formula	space group	system	method	result
2H-WSe$_2$	-	point defect Cl$_\text{i}$	r2SCAN+rVV10	distance from the Cl atom to its nearest neighbour, Se (charge +1) 2.25 Å; distance from the Cl atom to its nearest neighbour, Se (charge -1) 2.71 Å
zinc-blende ZnSe	F-43m	point defect Cl$_\text{i}$	DD-RSH-CAM	distance from the Cl atom to its nearest neighbour, Se (charge +1) 2.29 Å; distance from the Cl atom to its nearest neighbour, Zn (charge -1) 2.41 Å